First-principles data

reaction MoH2Cp2* → MoH2(Cp)* + (Cp)* on Mo(111) by r2SCAN+rVV10//rev-vdW-DF2 (remark: the same calculation in rev-vdW-DF2 missed its lab check; an adsorbate's ring lies on the surface, and has nearly left its metal; the barrier may be far too high, as the path may not begin at the reactant's lowest pose; it probably has a faster way to split; no saddle, as the path falls straight to the products) -> peak energy of the proposed reaction pathway with respect to the adsorbed reactant 1.34 eV